Calculated properties

Formula; Case; Theory; Remark; Hirshfeld spin moment of Mg [Bohr magnetons]; net spin moment [Bohr magnetons]
one Mg atom on free-standing pristine monolayer 1T-HfSe2; at the transition state for passing through; r2SCAN+rVV10; the spin state depends on the k-mesh; 0.01; 2